ordered In0.25Al0.75P [P-43m], Bi-on-In substitution (Bi_{In}), alloy with ordered site occupancies; HSE06; distance between Bi and its nearest neighbor P in the +2 charge state: 2.58 angstrom; off-centre displacement of the Bi atom at charge +2: 0.01 angstrom; distance between Bi and its nearest neighbor P in the +1 charge state: 2.63 angstrom; off-centre displacement of the Bi atom at charge +1: 0.00 angstrom; distance between Bi and its nearest neighbor P in the 0 charge state: 2.70 angstrom; off-centre displacement of the Bi atom at charge 0: 0.01 angstrom